Computed values

Compound, Space group, System, Functional, Result
Rb₂NpO₄, "I4/mmm, #139", -, r2SCAN+U, net moment 0.00 μB/atom
Pd2AgHg, I4/mmm, spin-orbit: if heavy, "the Boltzmann equation for a metal (on r2SCAN's electron-phonon coupling, with PBEsol's spin-orbit correction)", "phonon-limited resistivity at 300 K in r2SCAN, with any correction for spin-orbit coupling 2.51 μΩ cm; phonon-limited resistivity at 300 K along the best direction in r2SCAN, with any correction for spin-orbit coupling 1.99 μΩ cm; ratio of the highest to the lowest resistivity by direction in r2SCAN, with any correction for spin-orbit coupling 1.45; mean free path of electrons at 300 K in r2SCAN, with any correction for spin-orbit coupling 56.3 nm; Drude lifetime of the electrons at 300 K 50.0 fs; resistivity at 300 K of a square wire 8 nm wide in r2SCAN, with any correction for spin-orbit coupling 16.7 μΩ cm"
Tl₂Sr₂Pb₂Mg₃Ge₄S₁₆, "I4̄2d, #122", -, hybrid DFT (HSE06), calculated least direct gap 3.34 eV; density 4.33 g/cm³; energy above competing phases 11 meV/atom
Cd₂GaAsS₂, "Cmc2₁, #36", (110)-oriented surface, r2SCAN+rVV10, surface energy 0.60 J/m2